DFT results

surface-fluorinated α-Al$_2$O$_3$(0001), 10.2 F nm⁻², reaction Al* + F* + SiH4(g) → AlH* + SiH3F(g) at a top Al atom (originally bonded to 3 F and 3 O), on a reconstructed surface, cell area 1.37 nm²
functional: ωB97M-V//r2SCAN+rVV10
remark: not checked against measurements; a state may be metastable; the surface has many rebuilt forms, and lower ones may exist
reaction energy of the ligand's uptake: 0.72 eV

CuCl$_2$(001), reaction Cu* + dmpe(g) → Cu(dmpe)* (dmpe = 1,2-bis(dimethylphosphino)ethane) at a top Cu atom (originally bonded to 4 Cl), 1.67 nm² surface cell
functional: r2SCAN+rVV10
remark: not checked against measurements; a lower magnetic state may exist; a state may be metastable
reaction energy of the ligand's uptake: -1.63 eV

YF3(010) with one added YF3 unit, reaction Y* + F* + Hacac(g) → Y(acac)* + HF(g) at the added Y atom (originally bonded to 6 F), 1.66 nm² cell
functional: r2SCAN+rVV10
remark: not checked against measurements
reaction energy of the ligand's uptake: -0.47 eV

β-ZrF4(100) with one added ZrF4 unit, reaction Zr(OCH3)2* + F* + CH3OH(g) → Zr(OCH3)3* + HF(g) at the added Zr atom (originally bonded to 6 F), 1.54 nm² cell
functional: ωB97M-V//r2SCAN+rVV10
remark: not checked against measurements
reaction energy of the ligand's uptake: 0.09 eV

GaN(0001) with three Cl for every four top Ga atoms, reaction Ga(acnac)* + Cl* + Hacnac(g) → Ga(acnac)2* + HCl(g) (acnac = 4-iminopent-2-en-2-olate) at a top Ga atom (originally bonded to 3 N and 2 Cl), 1.05 nm² surface cell
functional: RPBE//r2SCAN+rVV10
remark: not checked against measurements; a state is an ion pair, not a neutral adsorbed molecule; a state may be metastable; crowded by its periodic images; the polar slab has an unscreened field
reaction energy of the ligand's uptake: 1.64 eV

pristine rutile TiO$_2$(110), reaction Ti(Me2amd)2* + H(Me2amd)(g) → Ti(Me2amd)3* + H* (on O) (Me2amd = N,N'-dimethylacetamidinate) at a top Ti atom (originally bonded to 5 O), 1.15 nm² surface cell
functional: r2SCAN+rVV10
remark: not checked against measurements; a state may be metastable; crowded by its periodic images; sensitive to the slab's thickness
reaction energy of the ligand's uptake: 0.66 eV

surface-fluorinated monoclinic HfO$_2$($\bar{1}$11) (F coverage: 18.3 atoms/nm²), reaction Hf(acac)2* + F* + Hacac(g) → Hf(acac)3* + HF(g) at a top Hf atom (originally bonded to 6 F; already out on the surface, 6.3 Å from its lattice site), on a reconstructed surface, cell area 1.31 nm²
functional: ωB97M-V//r2SCAN+rVV10
remark: not checked against measurements; crowded by its periodic images; the surface has many rebuilt forms, and lower ones may exist; the surface is metastable, as it has a lower form
reaction energy of the ligand's uptake: -0.27 eV

ZnF$_2$(110) with one added ZnF$_2$ unit, reaction Zn(OCH3)* + F* + Si(CH3)3(OCH3)(g) → Zn(OCH3)2* + SiF(CH3)3(g) at the added Zn atom (originally bonded to 5 F), 1.65 nm² surface cell
functional: RPBE//r2SCAN+rVV10
remark: not checked against measurements
reaction energy of the ligand's uptake: -0.16 eV

CuBr(110), reaction Cu* + CO(g) → Cu(CO)* at a top Cu atom (originally bonded to 3 Br), 1.78 nm² surface cell
functional: rev-vdW-DF2//r2SCAN+rVV10
remark: not checked against measurements; the whole slab distorted, so it may not be the real surface
reaction energy of the ligand's uptake: -0.93 eV

β-Si3N4(0001) with 6.0 F and 6.0 NH per nm², reaction Si* + F* + H(Me2amd)(g) → Si(Me2amd)* + HF(g) (Me2amd = N,N'-dimethylacetamidinate) at a top Si atom (originally bonded to 3 N and 1 F), 1.50 nm² cell
functional: ωB97M-V//r2SCAN+rVV10
remark: not checked against measurements
reaction energy of the ligand's uptake: 0.93 eV

CrF3(01-12) at its fivefold site, reaction CrCl2* + F* + HCl(g) → CrCl3* + HF(g) at a top Cr atom (originally bonded to 5 F), 1.27 nm² cell
functional: RPBE//r2SCAN+rVV10
remark: not checked against measurements; a state may be metastable
reaction energy of the ligand's uptake: 1.02 eV

hexacoordinate site on the (100) face of ScF$_3$, reaction Sc(PMe3)* + PMe3(g) → Sc(PMe3)2* at a top Sc atom (originally bonded to 6 F), 1.62 nm² surface cell
functional: r2SCAN+rVV10
remark: not checked against measurements; a state may be metastable
reaction energy of the ligand's uptake: -0.07 eV

amorphous ZrF4, reaction Zr(OCH3)* + F* + CH3OH(g) → Zr(OCH3)2* + HF(g) at a top Zr atom (originally bonded to 6 F), 1.39 nm² cell
functional: r2SCAN+rVV10
remark: not checked against measurements; one site of one small amorphous model
reaction energy of the ligand's uptake: 0.22 eV

LaCl$_3$(10$\bar{1}$0), reaction La* + Cl* + CH3OH(g) → La(OCH3)* + HCl(g) at a top La atom (originally bonded to 8 Cl), 1.96 nm² surface cell
functional: HSE06-D3(BJ)//r2SCAN+rVV10
remark: not checked against measurements
reaction energy of the ligand's uptake: 0.60 eV

adsorbate-free Cr$_2$O$_3$(01$\bar{1}$2), reaction Cr(HCOO)2* + HCOOH(g) → Cr(HCOO)3* + H* (on O) at a top Cr atom (originally bonded to 5 O), 1.32 nm² surface cell
functional: rev-vdW-DF2//r2SCAN+rVV10
remark: not checked against measurements; a state may be metastable; the last uptake includes an O atom's return to its site
reaction energy of the ligand's uptake: -1.78 eV

amorphous HfOF$_2$ model, reaction Hf* + PMe3(g) → Hf(PMe3)* at a top Hf atom (originally bonded to 6 F), 1.39 nm² surface cell
functional: HSE06-D3(BJ)//r2SCAN+rVV10
remark: not checked against measurements; one site of one small amorphous model
reaction energy of the ligand's uptake: -1.33 eV